Computed values

According to DFT-r2SCAN, Li migration by the interstitial mechanism in HfB2 [P6/mmm] (remark: not checked against measurements; may not be converged with the cell's size) has a solution energy at the highest saddle (against bulk Li) of 7.51 eV. According to PBEsol on r2SCAN geometries, Li diffusing interstitially in hexagonal TiB₂ [P6/mmm, No. 191] (remark: not checked against measurements; may not be converged with the cell's size) has a solution energy at the highest saddle (against bulk Li) of 6.63 eV. At the DFT-r2SCAN level, Pd diffusing interstitially in cubic Nb [Im3̄m, No. 229] (remark: not checked against measurements) shows a solution energy at the highest saddle (against bulk Pd) of 2.56 eV. At the RPBE on r2SCAN geometries level, Ag migration by the interstitial mechanism in ZrB2 [P6/mmm] (remark: not checked against measurements; may not be converged with the cell's size; a lower path may be missing) shows a solution energy at the highest saddle (against bulk Ag) of 13.34 eV. At the DFT-r2SCAN level, Rh diffusing interstitially in hexagonal Hf [P6₃/mmc, No. 194] (remark: not checked against measurements) shows a solution energy at the highest saddle (against bulk Rh) of 1.22 eV. At the PBEsol on r2SCAN geometries level, Mo migration by the interstitial mechanism in TaN [P-62m] (remark: not checked against measurements; may not be converged with the cell's size; a lower path may be missing) shows a solution energy at the highest saddle (against bulk Mo) of 11.35 eV. At the PBEsol on r2SCAN geometries level, Be diffusing interstitially in tetragonal MoSi₂ [I4/mmm, No. 139] (remark: not checked against measurements; may not be converged with the cell's size) shows a solution energy at the highest saddle (against bulk Be) of 5.00 eV.